Task: estimate the r²SCAN result for Rb2Ti2Nb5O10 [I4/mmm].
Answer: heat of formation -2.48 eV per atom

Task: estimate the r²SCAN+rVV10 result for dithallium sulfide [P6₃/mmc].
Answer: heat of formation -0.39 eV per atom
Experiment gives Tl2S (anti-CdI2 type) a formation enthalpy of -97 kJ/mol.

Task: estimate the r²SCAN result for Ac₂CdAs₄ (actinium cadmium arsenide) [P2₁].
Answer: heat of formation -1.05 eV per atom

Task: estimate the HSE result for Ba₃Zn₂(BO₃)₃F [Pnma].
Answer: heat of formation -2.65 eV per atom

Q: What does r²SCAN give for Mg23ZnSb4As4N8 [Amm2]?
A: The heat of formation is -0.78 eV per atom.

Task: estimate the r²SCANh result for Cu₁₂Hg₅BeSn₆Se₁₈S₆ [P1].
Answer: heat of formation -0.41 eV per atom

Task: estimate the r²SCAN result for NaAgBeSiS₄ [I-4].
Answer: heat of formation -0.91 eV per atom

Q: What does r²SCAN give for Hf₄Sn₂N₃ (hafnium tin nitride) [P-3m1]?
A: The heat of formation is -1.27 eV per atom.